DFT results

Crystal & Space group & Case & Method & Remark & Charge-state transition level (2−/0) referenced to the VBM [eV] & Charge-state transition level (2−/0) under the CBM [eV] \\
\hline
HfZrO$_4$ & P-1 & Pd interstitial ($\mathrm{Pd_{i}}$), chemically ordered alloy & DFT-HSE06 & a lower state may be missing; less sure for a partly filled d or f shell; the host's gap may be too narrow; this method missed its lab check & 4.89 & 0.56 \\